First-principles data

Compound, Symmetry, System, Method, Result
ordered Ta0.5Nb0.5FeB, Amm2, "substitutional carbon impurity at the boron site (site 1 of 2), 1 in every 10 substituted", r²SCAN, density of states within about 0.4 eV of the Fermi energy 0.341 states/eV per atom; spin polarization P close to the Fermi level -13.84 %; net spin magnetic moment per cell 21.57 μB; largest atomic spin magnetic moment 2.619 μB
titanium nickel silicide TiNi3Si4, Pm, "neutral missing silicon atom (site 4 of 4), calculated in a cell of 32 atoms", r²SCAN, density of states within about 0.4 eV of the Fermi energy 0.508 states/eV per atom
Y6Si2SbTe3, P-1, "neutral antisite antimony on the tellurium sublattice (site 1 of 2), calculated in a cell of 36 atoms", r²SCAN, density of states within about 0.4 eV of the Fermi energy 0.182 states/eV per atom
intermetallic Sr3Au2Sn4, C2/m, -, HSE06, density of states within about 0.4 eV of the Fermi energy 0.326 states/eV per atom
IrNiSi, F-43m, "Sb substituting for Si, 1 in 8", LDA, density of states within about 0.4 eV of the Fermi energy 0.406 states/eV per atom
disilicon carbide, I-4m2, "neutral missing silicon atom (next to 4 C), calculated in a cell of 54 atoms", v2-sregTM, density of states within about 0.4 eV of the Fermi energy 0.171 states/eV per atom
intermetallic Sc3AgZn8, P3m1, -, LDA, density of states within about 0.4 eV of the Fermi energy 0.612 states/eV per atom
platinum palladium antimonide Pt9Pd2Sb, P4/mmm, -, PBEsol, density of states within about 0.4 eV of the Fermi energy 1.189 states/eV per atom